At the LC-ωPBE level, body-centered cubic SF$_6$ shows a calculated VBM–CBM gap of 15.29 eV.